Ag₂CdGeSe₃S in No. 8 was studied in ensemble Monte Carlo (on r2SCAN's valleys corrected by HSE06) (remark: with imaginary phonons left out), where its average electron transit velocity for the first 50 nm traveled in a 100 kV/cm field equals 3.65 10⁷ cm/s and its electron drift velocity vd at E = 100 kV/cm equals 0.70 10⁷ cm/s.
Experiment gives Ca3Ti2O7 (Cmc21) a refractive index of 2.22 (at 589 nm, greatest principal value, annealed at 1200 C). Within HSE06 with independent particles, at long wavelengths, Ca₃Ti₂O₇ in No. 63 (wavelength: 589) is found to have a zero-frequency refractive index n(0) from HSE06 bands in the IPA of 2.05 and a zero-frequency IPA birefringence from the HSE06 band structure of 0.048.
The (01-1) surface of ordered AgCd₀.₅Zn₁.₅GaS₄ in No. 1 was studied in r²SCAN, where its surface energy γ equals 0.37 J m⁻².
Within r²SCAN, Mg8Au6Al in R-3 is found to have a cell volume per atom of 19.6 Å^3/atom.
LaTe3 in Cmcm was studied in G₀W₀@r2SCAN, where its G0W0 electron inelastic scattering length at 5 eV equals 1.8 nm, its inelastic lifetime τ of 2 eV holes in the G0W0 approximation equals 9.0 fs and its hole λ_inel (2 eV, G₀W₀) equals 3.7 nm.
Within HSE, LiLaSe2 in R-3m is found to have a heat of formation of -1.92 eV per atom.
Within strained cells' stresses (r2SCAN+rVV10), MgHg3S4 in P-43m is found to have a longitudinal elastic modulus (AMSET input) of 80 GPa.
Within strained cells' levels (r2SCAN, without spin-orbit coupling), CdGaSbS in No. 31 (temperature: 600, bands: hse06, carriers: holes, doping: 19) is found to have a hole deformation potential of 3.1 eV.
Within r2SCAN+rVV10, Pd₅Se₈ in No. 216 is found to have a B0 of 65 GPa.
ordered Ga₁.₅Al₀.₅O₃ in No. 148 was studied in r2SCANh, where its ε(0) equals 12.7.
NaAlPH in P3m1 (temperature: 300) was studied in r2SCAN+rVV10, where its lattice thermal conductivity κL in the c direction at room temperature from the phonon BTE with the r2SCAN functional equals 2.44 W/m-K.
silver orthovanadate (Ag₃VO₄) in No. 15 was studied in DD-r2SCANH with spin-orbit coupling, where its lowest direct band-to-band transition energy minus band gap in DD-r2SCANH equals 0.42 eV.
Within r²SCAN, CaRhIn4 in Pmma is found to have a line resistivity at 8 nm linewidth and 300 K (square cross-section, r2SCAN with any spin-orbit coupling correction) of 31.4 μΩ cm, a r2SCAN Drude scattering time τ of electrons at room temperature, including any SOC correction of 20.0 fs, a r2SCAN Ziman electron-phonon resistivity at 77 K, SOC-corrected where applicable of 3.60 μΩ cm, a bare plasma frequency from the r2SCAN functional, after any correction for spin-orbit effects of 3.67 eV, a temperature coefficient of the phonon-limited resistivity at room temperature (r2SCAN, with any spin-orbit correction) of 0.347 % per K and a ρ_max/ρ_min over crystal directions of 2.22.
The (101) surface of copper tantalum selenide (Cu₃TaSe₄) in No. 121 was studied in r2SCAN+rVV10, where its E_vac − E_VBM equals 5.40 eV.
Within strained cells' stresses (r2SCAN), MgAs2 in I4122 is found to have a longitudinal elastic modulus (AMSET input) of 70 GPa.
Y₅Ge₆ in No. 65 was studied in r²SCAN, where its magnetic moment per atom equals 0.00 μB/atom.